Computed values

LAK with a full core hole on r2SCAN geometries gives an O atom (neighbours Ga at 1.82 Å (which has 5 O), Ga at 1.96 Å (6 O), In at 2.13 Å (6 O), In at 2.38 Å (6 O)) in amorphous In-Ga-O with In:Ga = 3:1 (defect-free, melt-quenched sample 8, broadened by 1 eV, energy scale aligned to the experimental peak of ZnO) (remark: such values missed their lab check; a learned potential made the glass) an onset of the O K-edge absorption (where the cross-section reaches 0.25 Mb) of 532.68 eV, a centroid of the O K-edge absorption (over 528 to 548 eV) of 538.85 eV, a peak energy of the O K-edge absorption (1st of 3 peaks) of 534.6 eV, a peak energy of the O K-edge absorption (2nd of 3 peaks) of 537.3 eV and a peak energy of the O K-edge absorption (3rd of 3 peaks) of 541.4 eV. r2SCAN+rVV10 gives a shorted capacitor of wurtzite Al0.67Sc0.33N (0001) between Al(111) electrodes (8 cation planes thick, ordered alloy with zigzag chains of the rarer cation, fcc Al strained to fit the film, abrupt single-domain model, polarized from bottom to top, with one N vacancy in the layer of cation plane 7 from the bottom, one per 55 Å², neutral cell, planes counted from the interface that the polarization points away from) (remark: not checked against measurements; an electrode reconstructed) a density of states at the Fermi level in cation plane 1 of 0.039 per eV per cation, a density of states at the Fermi level in cation plane 2 of 0.0046 per eV per cation, a density of states at the Fermi level in cation plane 3 of 0.00085 per eV per cation, a density of states at the Fermi level in cation plane 4 of 0.00025 per eV per cation, a density of states at the Fermi level in cation plane 5 of 0.00043 per eV per cation and a density of states at the Fermi level in cation plane 6 of 0.0018 per eV per cation. PW6B95-D3(BJ)//ωB97X-D3(BJ) predicts that the gas-phase formation of Zr(SiHCl2)F3 and HF from ZrF4 and SiH2Cl2 by silylation (remark: not checked against measurements; the saddle lies below the separated products) has an activation enthalpy at 298 K (from separated reactants, singlet path) of 195.1 kJ/mol. PBE0-D3(BJ)/SMD//B3LYP-D4 predicts that the aqueous cleavage of the Si-C bond of SiF3-C2H5 (a cluster model of a low-k film, as made or after a plasma) by F⁻ (3 further explicit waters, etchant at 1 mol/L, associative path) (remark: this method missed its lab check) has a Gibbs energy of the reactant complex relative to the separated reactants (25 °C) of 37.7 kJ/mol, a Gibbs energy of the first transition state relative to the separated reactants (Si-F forms and Si-O forms, 25 °C) of 98.3 kJ/mol, a Gibbs energy of the intermediate relative to the separated reactants (adduct, 25 °C) of 35.6 kJ/mol, a Gibbs energy of the second transition state relative to the separated reactants (Si-C breaks and H transfer, 25 °C) of 126.5 kJ/mol and a Gibbs energy of the product complex relative to the separated reactants (25 °C) of -97.7 kJ/mol. RPBE on r2SCAN+rVV10 geometries gives a polar Pca2_1 Hf0.5Zr0.5O2(001) slab between the O faces of two RuO2(100) electrodes shorted together (8 cation planes thick, ordered alloy, rutile RuO2 strained to fit the film, abrupt single-domain model, polarization counted from cubic fluorite, with 1/2 O added for each outermost cation at its top interface, polarized toward the top interface) (remark: not checked against measurements; sensitive to spin in the reference capacitor; the reference film became distorted at an interface) a shift of the top interface's electron barrier from the stoichiometric interface's of 1.80 eV. PBEsol predicts that the Σ3 (11-1)/(-1-15)[1-10] asymmetric tilt grain boundary in fcc Cu (pulled along its normal at 0 K with the lateral lattice held, 39-site bicrystal 2.5 Å across at its narrowest with boundaries 14 Å apart, 450 eV cutoff, strain counted from the clean bicrystal's length, tension positive) (remark: a rearranged structure's, as it has already given way in part) has a normal stress (at 12% strain) of 16.7 GPa, a normal stress (at 15% strain) of 19.0 GPa, a normal stress (at 15.75% strain) of 19.4 GPa and a normal stress (at 16.5% strain) of 15.4 GPa. r2SCAN predicts that an In atom (bonded to 5 O; to 6 O without the defect; 2.17 Å from the defect) at an O vacancy (charge +2; the missing O was bonded to 3 In; nearest metals In at 2.2 Å, In at 2.3 Å, In at 2.5 Å, In at 3.4 Å and In at 3.4 Å) in amorphous In-Ga-O with In:Ga = 2:1 (remark: such values missed their lab check, which had only other elements; a learned potential made the glass) has a quadrupole coupling C_Q of ¹¹⁵In of -219 MHz and a field-gradient asymmetry η of 0.80. optB86b-vdW gives a bilayer of GaSe-type Ga2SeTe (Se-Ga-Ga-Te from the bottom) in AbbA CaaC stacking (stacking written from the bottom layer up, anion sites capitalized) (remark: not checked against measurements) an electrostatic potential step (vacuum above minus below) of 685.0 mV, an interlayer shear mode of rigid layers of 12.2 cm-1 and an interlayer breathing mode of rigid layers of 23.1 cm-1. rev-vdW-DF2 gives an otherwise bare (001) surface of tetragonal β-Mo2N-type W2N with adsorbed NH2 (0.68 intact molecules per nm²) (remark: the surface is metastable, as it has a lower form) a shortest bond from adsorbate N to surface W of 2.19 Å. HSE06 gives the sodium-sodium pair (NaMg–NaMg) in MgO (magnesium oxide) (0 charge state, total spin 1, close to D2h) (remark: HSE06, which gave the structure, may spread the hole too far) a net spin on all the Mg atoms of -0.04 electrons, a net spin on all the Na atoms of 0.02 electrons and a net spin on all the O atoms of 2.02 electrons. r2SCAN gives a Ga atom (bonded to 4 O; 2.93 Å from the defect) at an O vacancy holding one H (charge +1; as H on metal; the missing O was bonded to 2 Ga and 1 Zn; nearest metals Ga at 1.8 Å, Ga at 2.2 Å, Zn at 2.4 Å, Ga at 2.9 Å and Ga at 3.1 Å) in amorphous Ga-Zn-O with Ga:Zn = 5:1 (remark: such values missed their lab check; a learned potential made the glass) a quadrupole coupling C_Q of ⁷¹Ga of 14.3 MHz and a field-gradient asymmetry η of 0.34. ωB97M-V/SMD//B3LYP-D4 gives Si(OH)F2-OSiH3 + F⁻ in water, first intermediate of Si-O bond cleavage (cluster model of SiO2) (4 further explicit waters, etchant at 1 mol/L, associative path; at this point: adduct) a Si-O Wiberg bond order (bond to the leaving group) of 0.67, an intrinsic atomic orbital charge on the central Si of 1.98 e and an intrinsic atomic orbital charge on the leaving O of -1.03 e.